formula  symmetry  case  theory  remark  result
rhombohedral LiNbS₃  #161  -  PBE  -  effective mass of electrons 0.64 mₑ
orthorhombic trisilver arsenide  #25  under biaxial strain of +2% in the (001) plane  PBEsol  -  mean density of states in a window of roughly ±0.2 eV centred on EF 0.288 states/eV per atom; mean Fermi velocity ⟨vF⟩ 7.892 10⁵ m/s; E_strained − E_unstrained 4.576 meV atom⁻¹; half-trace of the in-plane stress tensor (compression negative) 2.085 GPa
cubic calcium disilicide  #225  -  PBEsol  -  mean density of states in a window of roughly ±0.2 eV centred on EF 0.436 states/eV per atom; mean Fermi velocity ⟨vF⟩ 6.110 10⁵ m/s; relative total energy (R-3m phase taken as zero) 867.5 meV atom⁻¹
trigonal MgZnSe₂  #156  -  SevenNet-l3i5 (machine-learned potential)  -  cell volume per atom 25.4 Å³/atom
orthorhombic lead(II) zirconate  #38  -3% (001) biaxial strain, out-of-plane dimension fixed  PBE  -  calculated band-gap energy 2.69 eV
Hf3MoTi2N6  C2/m  -  PET-OMAD-S (machine-learned potential)  -  GH 143.4 GPa; E_Hill 366.0 GPa; Poisson's ratio (Hill) 0.276; longitudinal sound speed in the polycrystalline material 6.586 km s⁻¹; isotropic aggregate VS 3.663 km s⁻¹; θD^el 554.6 K
monoclinic SnGe₃Se₄  #6  uniaxial ε_[100] = +2%, ε⊥ = 0  r2SCAN  doubtful  hole effective mass (harmonic mean over directions) 0.414 mₑ
monoclinic elemental sulfur  #12  -  r2SCAN  doubtful  mean density of states in a window of roughly ±0.2 eV centred on EF 0.359 states/eV per atom